When an O atom (neighbours Ga at 1.79 Å (which has 4 O), Zn at 1.91 Å (4 O), Zn at 1.96 Å (4 O)) in InGaZnO4 (amorphous, low density, 5.24 g/cm³) (defect-free, quenched sample 1, 1 eV broadening, energy scale calibrated to ZnO's measured peak) is calculated with LAK with a full core hole on r2SCAN geometries (remark: such values missed their lab check; a learned potential made the glass), the O K-edge absorption onset at a cross section of 0.25 Mb is 531.97 eV, the O K-edge XAS centroid (528–548 eV) is 538.35 eV, the X-ray absorption peak energy Ep (O K edge, 1st of 2 peaks) is 534.3 eV and the E_peak (O K-edge XAS, 2nd of 2 peaks) is 536.1 eV.